Calculations on C12H18BBrN3P in P-1, triclinic with r2SCAN+rVV10 yield an EFG V_zz (Br) of 73.7 ×10²¹ V/m², a η of the EFG at Br of 0.08, an abs(C_Q) for Br of 550 MHz and a Br NQR frequency ν_NQR (highest line) of 275 MHz.

Calculations on C15H20O4S in P-1, triclinic with HSE yield a theoretical bandgap energy of 4.73 eV.

Calculations on Mg9ZnIn2 in P4/mmm with r²SCAN yield a reflectance dip wavelength of 530 nm and a reflectivity at the bottom of the spectral dip of 81 %.

With r²SCAN, we obtain for yttrium oxide fluoride in Fddd, orthorhombic an elastic constant C44 of 87.5 GPa, an elastic constant C55 of 49.0 GPa and an elastic constant C66 of 56.0 GPa.

Calculations on Cs4K3LiBr8 in R-3m with r2SCAN+rVV10 yield a NN Li–Br separation of 3.06 angstrom, a NN K–Br separation of 3.24 angstrom and a NN Cs–Br separation of 3.53 angstrom.

With HSE, we obtain for Rb3TlW2S8 in P-3m1, trigonal a theoretical lowest direct bandgap of 2.60 eV, a bandgap calculated with spin–orbit coupling (SOC) of 2.27 eV and a theoretical direct band gap with SOC of 2.33 eV.

With r2SCAN+U, we obtain for CaLaMnSnO6 in P1, triclinic a conduction-band density-of-states effective mass of 1.8 m_0, a conduction-band effective DOS at 300 K of 5.8e+19 cm⁻³, an energy offset of the next same-spin conduction band of 0.61 eV, an exchange splitting between the conduction band minima of the two spin channels of 1.53 eV, an effective mass of holes of 1.2 m_0 and a density of states effective mass of holes of 0.92 m_0.

With r2SCAN+U, we obtain for TlCr3O8 in C2/m, monoclinic a V/N of 15.2 Å^3/atom.

Calculations on Heusler Au2TiIn with r²SCAN yield a L* of 78, a CIE a* of -1, a CIELAB b* of -4 and a C* value in CIELAB color space of 4.

With r²SCAN, we obtain for SrLa2Pd4Ge4 in Immm, orthorhombic an imaginary part of the dielectric constant due to interband transitions at 3 eV of 8.7 and an imaginary part of the dielectric constant due to interband transitions at 5 eV of 7.0.

With r²SCAN, we obtain for the 119Sn Mössbauer spectrum of Y3CoSn3 in C2/m an average Mössbauer isomer shift (IS) referenced to CaSnO3 or SnO2 of 1.82 mm/s.

Calculations on Na2CaHfSe4 in P2/m, monoclinic with r²SCAN yield an effective hole mass parallel to b of 0.25 m_0, a m* of holes at 3° from the a-axis of 0.91 m_0 and an effective mass of holes at 3° to the ab-plane normal of 7.1 m_0.